Calculated properties

According to r2SCAN ΔSCF on r2SCAN+rVV10 geometries, a C atom (in C4F5; bonded to 3 C) of reacted hexafluorobutadiene (split into C5H3F5 (with CH3 from the slab, with no bond to the surface) and F (on Si)) on amorphous SiO₂ surface at a coverage of 4.1 Si-CH₃ groups per nm² (coverage 0.69 per nm²) (remark: not checked against measurements; one small patch, and a learned potential made the glass; other products may be lower) has a core-level C 1s binding-energy shift (relative to C bonded to 2 C and F in gaseous C4F6) of -2.71 eV, an initial-state part of the C 1s shift (relative to C bonded to 2 C and F in gaseous C4F6) of -1.74 eV and a final-state (screening) part of the C 1s shift (relative to C bonded to 2 C and F in gaseous C4F6) of -0.97 eV.